Formula & Case & Theory & Remark & Result \\
\hline
gaseous BMe3(NMe3) & name: trimethyl(trimethylamine)boron & PBE0-D3(BJ)//ωB97X-D3(BJ) & not checked against measurements & IP_vert 9.11 eV; adiabatic ionization energy 8.00 eV \\
gaseous Al(O2CH)2 & name: bis(formato)aluminium & B2GP-PLYP-D3(BJ)//ωB97X-D3(BJ) & not checked against measurements & IP_vert 7.63 eV; adiabatic ionization energy 6.07 eV; vertical EA 0.42 eV; adiabatic electron affinity including structural rearrangement of the anion 1.56 eV; vertical detachment energy of the rearranged anion 3.16 eV \\